DFT results

Compound & Symmetry & Method & Remark & Formation energy per atom [eV/atom] & observed \\
\hline
T2-MgAl2C2 & P-3m1 & PET-OMat-S (machine-learned potential) & - & -0.11 & - \\
rubidium silver rhodium hydride Rb$_{2}$AgRhH$_{6}$ & P$\bar{3}$m1 & LAK & - & -0.33 & - \\
gold tantalum fluoride AuTaF$_{6}$ & P4$_{2}$/mcm & DFT (r2SCAN) & - & -2.70 & - \\
magnesium silver hafnium telluride MgAg$_{2}$HfTe$_{4}$ & I$\bar{4}$2m & DFT-PBEsol & - & -0.37 & - \\
Mo-Nb-Pd compound MoNbPd$_{4}$ & Pmmm & optB88-vdW & doubtful: it includes the strain energy of another functional's geometry & -0.27 & - \\
Hf-Ga compound Hf$_{2}$Ga & I4/mmm & DFT (r2SCAN) & - & -0.37 & - \\
Zn2Hg2SeS2Te & Pm & DFT-PBEsol & - & -0.36 & - \\
Ba2YAgO4 & P4/mmm & MACE-MPA-0+D3(BJ) (machine-learned potential) & - & -2.54 & - \\
SnZn4Te2Se3 & Cm & DFT (r2SCAN) & - & -0.57 & - \\
RaAuSeF & P4/nmm & DFT-PBEsol & - & -1.86 & - \\
Li-Hf-Pt-Al compound LiHfPtAl & F$\bar{4}$3m & DFT (r2SCAN) & - & -0.97 & - \\
LiBSe2 & I-42d & r²SCAN+D3(BJ)-ATM & - & -0.67 & - \\
magnesium zinc tin arsenide MgZnSn$_{2}$As$_{4}$ & I$\bar{4}$ & hybrid DFT (HSE06) & - & -0.33 & - \\
cesium gold iodide Cs$_{2}$AuI & P4/mmm & SevenNet-l3i5 (machine-learned potential) & - & -0.96 & - \\
nickel silicide Ni$_{2}$Si & Pmmn & DFT-PBEsol & - & -0.57 & Ni2Si (Pnma): formation enthalpy = -33.6 kcal/mol, or -0.486 eV/atom (298 K) \\
Mg$_{3}$HgSSe$_{3}$ & Amm2 & DFT (r2SCAN) & - & -1.18 & - \\
Y2ZrRh3 & P-3m1 & N12 & - & -0.77 & - \\
titanium iridium rhodium antimonide Ti$_{4}$IrRh$_{3}$Sb$_{4}$ & P$\bar{4}$3m & DFT-PBEsol & - & -0.84 & - \\
W-Rh compound WRh & P4/mmm & r²SCAN+rVV10 & - & -0.16 & - \\
Hf$_{2}$GeSb$_{3}$ & P$\bar{4}$m2 & rev-vdW-DF2 & - & -0.46 & - \\
Cu$_{2}$HgSiSe$_{3}$S & Cm & hybrid DFT (HSE06) & - & -0.45 & - \\
Hg8S6TeSe & Pm & PBEsol+D3(BJ) & doubtful: it includes the strain energy of another functional's geometry & -0.21 & - \\
hafnium zirconium silicide HfZrSi & P4/nmm & hybrid DFT (HSE06) & - & -0.65 & - \\
TiPt4Al & Cmmm & RPA@r²SCAN & - & -0.82 & - \\